Simulation summary

With r2SCAN+U, we obtain for barium nickel iridium oxide (BaNiIrO₆) (space group P312) an occupation n_2p per O atom of 4.9 and an oxygen 2p band centre (filled states only, valence band top at zero) of -3.29 eV.

With DFT-r2SCAN, we obtain for ScPd₃Sn₂ intermetallic (space group Cmmm) an occupation n_5p per Sn atom of 2.7 and an E_F-referenced center of mass of the occupied Sn 5p partial DOS of -3.72 eV.